Simulation summary

Task: estimate the RPBE result for interstitial O at the coincidence interface of Al-terminated θ-CuAl2(001) with TiN(001) (one solute atom per 0.72 nm², matched at 1:4 surface cells, rotated by 0°, TiN strained by 0.3% and 0.3%) (remark: not checked against measurements; an idealized interface, with no sites tried inside the TiN).
Answer: segregation energy from an interstitial site in bulk CuAl2 (negative if bound) (most stable site) -0.29 eV

Task: estimate the DFT (r2SCAN) result for interstitial H at the coincidence interface of Al-terminated θ-CuAl2(001) with Ti(0001) (one solute atom per 1.08 nm², matched at 3:15 surface cells, rotated by 15°, Ti strained by 0.1% and -3.6%) (remark: not checked against measurements; an idealized interface, with no sites tried inside the Ti; the partner has distorted; the host has moments that may be an artifact; the interface was relaxed in a higher electronic state).
Answer: segregation energy from an interstitial site in bulk CuAl2 (negative if bound) (most stable site) -1.17 eV

Task: estimate the DFT (r2SCAN) result for C in an interstitial site of the (101) symmetric tilt grain boundary about [010] in θ-CuAl2 (one solute atom per 0.92 nm²) (remark: not checked against measurements; a lower structure of the clean boundary exists).
Answer: segregation energy from an interstitial site in bulk CuAl2 (negative if bound) (most stable site) -0.64 eV

Task: estimate the DFT (r2SCAN) result for interstitial B at the metastable form of the coincidence interface of Al-terminated θ-CuAl2(001) with Ta-terminated WC-type TaN(0001) (most stable interstitial site, one solute atom per 1.08 nm², matched at 3:15 surface cells, rotated by 15°, TaN strained by 0.1% and -3.7%) (remark: not checked against measurements; an idealized interface, with no sites tried inside the TaN; the clean interface may be only metastable).
Answer: segregation energy from an interstitial site in bulk CuAl2 (negative if bound) -0.59 eV

Q: What does rev-vdW-DF2 give for interstitial C at the coincidence interface of Al-terminated θ-CuAl2(001) with two sheets of graphene (one solute atom per 1.08 nm², matched at 3:20 surface cells, rotated by 15°, graphene strained by 3.5% and -0.4%) (remark: not checked against measurements; an idealized interface, with no sites tried inside the graphene)?
A: The segregation energy from an interstitial site in bulk CuAl2 (negative if bound) (most stable site) is 0.17 eV.